r²SCAN+rVV10 run on fluorinated β-Ga2O3(010), with 11.6 F per nm², ligand transfer F* + GeCl4 → Cl* + GeFCl3, which hands Cl to a top Ga atom (originally bonded to 3 F and 2 O), 1.37 nm² cell (remark: the ligand ends on another atom; the surface is metastable, as it has a lower form) finished: Cl-Ga distance in the product between the atoms that were meant to bond = 3.57 Å
r²SCAN+rVV10 run on GaF3(01-12) at its fivefold site, ligand transfer F* + TiCl4 → Cl* + TiFCl3, which hands Cl to a top Ga atom (originally bonded to 5 F), 2.01 nm² cell (remark: the ligand ends on another atom) finished: Cl-Ga distance in the product between the atoms that were meant to bond = 3.87 Å